PBE+D3(BJ) gives a freestanding sheet of MgSn5O6 [Pmm2, no. 25] (2 layers thick) (remark: doubtful) an ionization energy of 3.92 eV.
r²SCAN+D3(BJ) gives the (100) facet of La4N2S3 [Pnnm, no. 58] (6.8 Å slab) an ionization energy of 4.92 eV.
HSE06@PBE gives a freestanding sheet of indium monochloride an ionization energy of 5.71 eV.
DFT (PBEsol) gives the (100) facet of Cd5S4Se [Imm2, no. 44] (4.2 Å slab) an ionization energy of 5.92 eV.
HSE06 hybrid DFT gives a freestanding sheet of Sn3S2TeSe3 (remark: doubtful) an ionization energy of 6.42 eV.
PBEsol+D3(BJ) gives a freestanding sheet of sodium tetrachlorobismuthate an ionization energy of 7.55 eV.
PBEsol+D3(BJ) predicts that a freestanding sheet of antimony(III) phosphate [P21/m, no. 11] (1L) has an ionization energy of 6.42 eV.
HSE06@PBE gives the (110) facet of zinc-blende SiGe [F-43m, no. 216] (d_slab = 7.9 Å, hydrogen termination) an ionization energy of 4.95 eV.
DFT-LDA predicts that the (010) facet of Pb2TiSnO6 [Amm2, no. 38] (8.0 Å slab) has an ionization energy of 5.72 eV.
vdW-DF2 gives the (11-20) facet of CdZnSe2 [P3m1, no. 156] (8.3 Å slab) an ionization energy of 6.16 eV.
TPSS predicts that the (100) facet of Cd2ZnS2Se [I-4m2, no. 119] (8.1 Å slab) has an ionization energy of 5.71 eV.
optB88-vdW gives a freestanding sheet of SnPtSe4 [C2/m, no. 12] (1L) an ionization energy of 5.68 eV.